compound, system, method, remark, C_Q(¹¹⁵In) [MHz]
amorphous InGaZnO4, "In atom (bonded to 5 O; to 6 O without the defect; 3.93 Å from the defect) at interstitial H (charge -1; as H on metal; nearest metals Ga at 1.6 Å, Zn at 1.8 Å, Ga at 2.9 Å, In at 3.0 Å and Ga at 3.2 Å)", LAK on r2SCAN geometries, "such values missed their lab check, which had only other elements; a learned potential made the glass; usually not the lowest form at this charge", -191